Simulation summary

Within r2SCAN+rVV10, a neutral niobium-on-tellurium antisite defect (NbTe) (4-fold site) in Co1 Nb1 Te2 (P3m1) (36-atom supercell) is found to have a max. displacement of host atoms of 0.089 angstrom.

Within DFT-PBEsol, the (0 1 0) surface of Fe1 Ir3 Zn2 (Cmmm) (slab thickness = 6.3 Å) is found to have a surface energy σ of 2.43 J/m^2.

A neutral indium interstitial (In_i) in Ag6 In1 Sb1 (P4/mmm) (32-atom supercell) was studied in r2SCAN+rVV10, where its electronic DOS in a window of about ±0.4 eV centered on the Fermi energy equals 0.266 states/eV per atom.

A neutral nitrogen interstitial defect (N_i) in Cr8 Rh1 (I4/mmm) (rhodium-rich, 27 atoms/cell) was studied in MS-PBEl (remark: doubtful: it includes the strain energy of another functional's geometry), where its energy of formation equals 0.46 eV.

Hf3Ir3Co3Al2In (Imm2) was studied in DFT-r2SCAN, where its average nearest-neighbor distance around In (CN = 8) equals 2.769 angstrom.

Within DFT-r2SCAN, the (0001) surface of Cu2 Ni1 (P-3m1) (slab thickness = 12.2 Å) is found to have an electronic DOS in a window of about ±0.2 eV centered on the Fermi energy of 0.574 states/eV per atom.

Within r2SCAN+SOC, the (10-10) surface of In2 Rh2 Sn1 (P-3m1) (slab thickness = 11.5 Å) is found to have a work function of 4.50 eV.

Silver replacing strontium (AgSr) in antiperovskite Sr3SnO (site fraction 1/24) was studied in DFT-HSE06, where its calculated maximum gap around the Fermi energy equals 0.306 eV and its calculated energy separation between the highest filled and lowest empty states equals 0.000 eV.

The (10-10) surface of Ni1 Pd2 Sb6 (P-31m) (slab thickness = 11.4 Å) was studied in MACE-MPA-0 (machine-learned potential), where its surface energy σ equals 0.57 J/m^2.

Within DFT-PBEsol, the (001) surface of Ti5Co6Zn (Immm) (12.4 Å film) is found to have a mean nearest-neighbour distance of 2.439 angstrom, a height difference between the highest and lowest nuclei in the film of 10.57 angstrom and a shortest interatomic distance d_min of 2.314 angstrom.

Within DFT-PBEsol, O4 Ti1 V1 (P21/m) is found to have a Debye temperature ΘD from the average sound velocity of 411.2 K.

Sc4Pt2NiZn (R-3m) was studied in HISS, where its electronic DOS in a window of about ±0.4 eV centered on the Fermi energy equals 0.456 states/eV per atom.

The (100) surface of LaRu2GeSi (I4mm) (4.2 Å film) was studied in DFT-r2SCAN, where its mean nearest-neighbour distance equals 2.462 angstrom, its height difference between the highest and lowest nuclei in the film equals 2.692 angstrom and its shortest interatomic distance d_min equals 2.341 angstrom.

Within DFT (LDA), oxygen replacing fluorine (OF) in F1 Li1 (I4/mmm) (-1.6% equibiaxial strain parallel to (001), O doping level 12.5%) is found to have a total magnetic moment per cell of 1 Bohr magnetons and a maximum local spin moment of 0.481 Bohr magnetons.

The (1 0 0) surface of Mg1 Te1 (P42/mnm) (slab thickness = 7.8 Å) was studied in DFT-PBEsol, where its ionization energy equals 5.87 eV.

Within DFT-r2SCAN, selenium replacing germanium (SeGe) in phenacite-type Ge3N4 (site fraction 1/18) is found to have a ΔE_sub of 5.65 eV.